Simulation summary

compound, symmetry, system, functional, result
LuScTe2BrCl, Pmm2, -1.5% biaxial strain in the (001) plane, HISS, calculated minimum direct energy gap 1.819 eV
AgZn2AlSe2S2, Fmm2, -, r²SCAN, average distance from S to its 4 nearest neighbors 2.383 Å